Simulation summary

Within GGA-PBEsol, B2 AuZn (Pm-3m) is found to have an electronic density of states near the Fermi level (within about 0.2 eV) of 0.233 states/eV per atom, a ⟨v$_F$⟩ of 15.22 10⁵ m/s and a melting temperature of 829.3 K. When it is measured, the melting point is 751 °C (β, CsCl type).